First-principles data

Task: estimate the DFT-PBEsol result for ZrCoZn5 intermetallic (No. 123) (-1.6% biaxial strain in the (001) plane).
Answer: atomic volume 15.2 A^3/atom

Task: estimate the SG4 result for Cd1 Cu2 Ge1 Se2 Te2 (No. 42).
Answer: calculated band gap 0.00 eV

Q: What does DFT-PBEsol give for the calcium chromium cobalt carbide CaCrCoC2 (No. 119) (spins 120° spiral)?
A: The length of lattice vector a is 3.486 Å, the c-axis length is 9.834 Å, the density is 4.864 g/cm³ and the average nearest-neighbor distance is 2.130 Å.

Task: estimate the DFT (LDA) result for YCdAl4 intermetallic (No. 216) (remark: doubtful: it includes the strain energy of another functional's geometry).
Answer: E_f -0.16 eV/atom